Calculated properties

crystal & space group & theory & result \\
\hline
AgBaSSe2Y & Cmcm & HSE06 + SOC & intrinsic Seebeck coefficient at 900 K -255 uV/K \\
AuF6Ir & P-1 & r2SCAN meta-GGA & Au-site V_zz -17.3 ×10²¹ V/m²; η_Q(Au) 0.42; magnitude of C_Q(Au) 229 MHz; frequency of the uppermost Au NQR line 118 MHz; Ir-site V_zz -27.3 ×10²¹ V/m²; η_Q(Ir) 0.82 \\
GePuRbS3 & P21/m & r²SCAN+rVV10 shifted to the HSE06 gap & E_onset (direct absorption, α = 10/μm) 2.86 eV \\
NaCl-type AsNp & - & r2SCAN meta-GGA & Np-6d N(E_F) per eV per Np atom 0.14; Np-5f N(E_F) per eV per Np atom 0.094; As-4s N(E_F) per eV per As atom 0.001; As-4p N(E_F) per eV per As atom 0.030 \\
CoPt2 & Immm & r²SCAN + SOC & MAE density 6.03 MJ/m³; MCA energy 1.6 meV per magnetic atom; anisotropy field B_a 20 T; dimensionless magnetic hardness (κ) 3.59; BH_max limit 117 kJ/m³ \\
HfPt & Pnma & r2SCAN meta-GGA & Pt-site V_zz 32.3 ×10²¹ V/m²; η_Q(Pt) 0.01 \\
Ba6P2Pd & C2/m & r²SCAN+rVV10 & plasma frequency 0.82 eV; square root of the mean-square Fermi velocity 2.02 ×10⁵ m/s; ρ_0λ product 157 ×10⁻¹⁶ Ω m²; smallest intraband plasma frequency 0.41 eV; ω_p,max 0.97 eV; resistivity × MFP along the best axis 108 ×10⁻¹⁶ Ω m² \\
Ni4P2Zr & P42/mnm & r2SCAN meta-GGA & real part of the dielectric constant at a wavelength of 633 nm -0.39 \\